Within harmonic transition-state theory on rev-vdW-DF2, the elementary step Ru(CO)2* + * → Ru(CO)* + CO* on Ru(0001) (remark: this method missed its lab check on barriers; a ligand is bound by another atom than usual) is found to have a log10(kf/s⁻¹) at 200 °C of 9.1, a log10(kf/s⁻¹) at 300 °C of 9.9 and a log10(kf/s⁻¹) at 400 °C of 10.5.
Within r2SCAN+rVV10, a surface Si atom (bonded to 2 Si and 3 Ti, and to S of the adsorbate; 0.1 Å below the adsorbate-free surface's top heavy atom) beside adsorbed atomic S on bare (001) surface of C54-TiSi2 (at a coverage of 0.64/nm²) (remark: the thin slab distorts; the surface is metastable, as it has a lower form) is found to have a shortest Si–Si bond length of 2.47 Å, a largest bond length d(Si–Si) of 2.51 Å, a length of the shortest silicon–titanium bond of 2.52 Å, a Si-Ti bond length (max) of 2.73 Å and a substrate–adsorbate bond distance d(Si–S) of 2.24 Å.
Within HISS, interstitial O near the SiO2/Al0.25Ga0.75N interfaces on both polar faces (0.5 Å into the amorphous SiO2 from interface 2, the N face, (000-1), of Al0.25Ga0.75N against SiO2, bonded to 2 Si at charge 0, bonded to 1 Ga + 1 Si at charge -2, Fermi level at the VBM of Al0.25Ga0.75N, against O2 molecules) (remark: one site in one model; not converged with the cell's size; an unsure charge correction; its depth differs with its charge; not checked against measurements) is found to have an E_form(q = -2) of 5.28 eV.
Within HSE, a regular Sn-O bond near the interface of amorphous SiO2 on rutile SnO2(101) (0.8 Å into the rutile SnO2 from interface 1, total charge 0, reaction: Sn-O + H2 → Sn-H + H-O) (remark: one path at one site in one model; the bonds that change differ from those named; not checked against measurements) is found to have an initial-state energy on the reaction path, measured from the bare neutral site and isolated H2 of 2.02 eV, an energy of the transition state with respect to the neutral site plus free H2 of 2.68 eV and an EFS − E(site⁰) − E(H2, gas) of 1.04 eV.